{"formula": "MoPt5Cu4", "sg": "P4/mmm, No. 123", "case": "under biaxial strain of +2% in the (001) plane, other dimensions fixed", "xc": "LDA", "average DOS within approximately ±0.2 eV of the Fermi level [states/eV per atom]": 0.822}
{"formula": "Hf2InN", "sg": "R-3m", "case": "+2% uniaxial strain along [11-20], other dimensions held", "xc": "r2SCAN", "average DOS within approximately ±0.2 eV of the Fermi level [states/eV per atom]": 0.397, "E(ε) − E(0) [meV/atom]": 5.653, "applied uniaxial stress (σ > 0 for tension) [GPa]": 5.246}
{"formula": "Mo3Co2NiSi3", "sg": "P3m1, No. 156", "case": "under uniaxial strain of -2% in the [1-100] direction", "xc": "HISS", "average DOS within approximately ±0.2 eV of the Fermi level [states/eV per atom]": 0.439, "E(ε) − E(0) [meV/atom]": 3.153, "applied uniaxial stress (σ > 0 for tension) [GPa]": -3.489}
{"formula": "MnCo", "sg": "Pm-3m, No. 221", "xc": "GW (G0W0 from PBEsol)", "average DOS within approximately ±0.2 eV of the Fermi level [states/eV per atom]": 0.838, "near-EF spin polarization [%]": 91.83}
{"formula": "Sc3PBi2", "sg": "P-3m1, No. 164", "xc": "vdW-DF", "average DOS within approximately ±0.2 eV of the Fermi level [states/eV per atom]": 0.284}
{"formula": "InBP2", "sg": "P-4m2", "xc": "PBEsol", "average DOS within approximately ±0.2 eV of the Fermi level [states/eV per atom]": 0.025}
{"formula": "bcc tantalum", "case": "+3.38% [001]/[110] shear strain", "xc": "r2SCAN+rVV10", "average DOS within approximately ±0.2 eV of the Fermi level [states/eV per atom]": 1.293, "average electron speed at the Fermi level [10⁵ m/s]": 6.057, "E(ε) − E(0) [meV/atom]": 4.578, "σ_shear [GPa]": 2.402}
{"formula": "ordered Hf0.5Zr0.25Ti0.25Si", "sg": "Pm, No. 6", "case": "under uniaxial strain of -4.5% in the [100] direction", "xc": "LDA", "average DOS within approximately ±0.2 eV of the Fermi level [states/eV per atom]": 0.256}
{"formula": "Nb3WCo2Ge3", "sg": "Amm2, No. 38", "xc": "r2SCAN", "average DOS within approximately ±0.2 eV of the Fermi level [states/eV per atom]": 0.483, "near-EF spin polarization [%]": 8.63, "largest local magnetic moment (spin contribution) [Bohr magnetons]": 0.682}
{"formula": "Mo3Ir2Cu3", "sg": "R32", "xc": "r2SCAN", "average DOS within approximately ±0.2 eV of the Fermi level [states/eV per atom]": 0.682}
{"formula": "Y2Hg2In", "sg": "P4/mbm, No. 127", "xc": "PBEsol", "average DOS within approximately ±0.2 eV of the Fermi level [states/eV per atom]": 0.637}
{"formula": "Y3Co2Si3", "sg": "C2/m, No. 12", "xc": "PBEsol", "average DOS within approximately ±0.2 eV of the Fermi level [states/eV per atom]": 0.602}